Calculated properties

GFN1-xTB (tight binding) predicts that GaAl3P3As in #6 has a lowest zone-centre optic mode frequency (negative when imaginary) of 67.83 cm^-1. r2SCAN gives Y2In2AlN5 in #166 (+1.5% [0001]/[11-20] shear strain) a lowest zone-centre optic mode frequency (negative when imaginary) of 76.83 cm^-1, an orientationally averaged electronic relative permittivity ε_r,∞ of 7.792 and a zero-frequency electronic refractive index (directional average) of 2.791. r2SCAN predicts that Mn4Fe2GeSi in #115 (remark: doubtful) has a lowest zone-centre optic mode frequency (negative when imaginary) of 125.6 cm^-1. r2SCAN gives LuRh3B2 in #191 a lowest zone-centre optic mode frequency (negative when imaginary) of 71.40 cm^-1, a 300 K lattice-scattering resistivity in the basal plane of 92.74 uOhm cm, an e-ph resistivity at room temperature (I ∥ c) of 16.39 uOhm cm, an electron-phonon coupling constant λ of 0.908 and a conduction-electron mean free path at room temperature of 4.435 nm.